According to r²SCAN+rVV10 with HSE06 band edges, Zn on Sb's site in stibnite Sb2S3 [Pnma] (on the 4c site with 6 S neighbours at a mean 2.84 Å) (remark: this method missed its lab check) has an upper limit of the stable charge-state range of 1 e and a lowest value of q among the stable charge states of -1 e.

According to HSE06 on r²SCAN geometries, an O vacancy with one H 2.5 Å away (charge 0; as H on metal; the missing O was bonded to 1 In and 3 Ga; the metals nearest to the vacant site are Ga at 1.8 Å, Ga at 2.0 Å, Ga at 2.3 Å, In at 2.6 Å and Ga at 3.2 Å) in amorphous In-Ga oxide (In:Ga = 1:2) (remark: not checked against measurements; a learned potential made the glass; this form is never the stable one in HSE06) has a standard deviation σ of the entire In, Ga and H hyperfine pattern in ESR of 84.3 mT, a standard deviation of the complete electron paramagnetic resonance line shape from hyperfine coupling to all indium, gallium and hydrogen nuclei but the single largest contributor of 12.7 mT and a spin-density participation ratio normalised to a cell of about 180 atoms of 0.031.